Mg2IrZn2 in C2/c; PET-OMAD-S (machine-learned potential); lowest q = 0 optical phonon frequency ν_opt (minus sign if imaginary) 90.74 1/cm
Hf₂CuZn₆ in P3̄m1; PBEsol; lowest q = 0 optical phonon frequency ν_opt (minus sign if imaginary) 73.26 1/cm
TaPt₂Se₃Te₃ in Cm; MACE-MPA-0 (machine-learned potential); lowest q = 0 optical phonon frequency ν_opt (minus sign if imaginary) 46.27 1/cm
calcium nitride fluoride in Fd3̄m; PBEsol; lowest q = 0 optical phonon frequency ν_opt (minus sign if imaginary) 107.8 1/cm
ZrVSb in I4/mmm; PET-OMAD-S (machine-learned potential); lowest q = 0 optical phonon frequency ν_opt (minus sign if imaginary) 64.49 1/cm
KFeAs in P4/nmm; PBEsol; lowest q = 0 optical phonon frequency ν_opt (minus sign if imaginary) 92.19 1/cm
LaNi3Zn2 in Cmcm; MACE-MPA-0 (machine-learned potential); lowest q = 0 optical phonon frequency ν_opt (minus sign if imaginary) 32.02 1/cm
Cu₅Al₄ in I4/mmm; EAM (force field); lowest q = 0 optical phonon frequency ν_opt (minus sign if imaginary) 133.8 1/cm